Computed values

crystal & system & functional & O-H separation at the saddle point for the dissociating bond [Å] & H···I distance in the TS geometry (bond making) [Å] & magnitude of the imaginary frequency at the transition state in the rigid-slab approximation [cm-1] & Q$_{ads}$^TS (Bader, net) [e] & ΔZPE‡ (forward) [eV] \\
\hline
surface step H$_2$O* + I* → HI* + OH* on an Mo(321) slab carrying 6.3 preadsorbed I atoms per nm² & lateral cell area: 1.11 nm² & rev-vdW-DF2 & 1.78 & 1.72 & 158 & -0.56 & -0.14 \\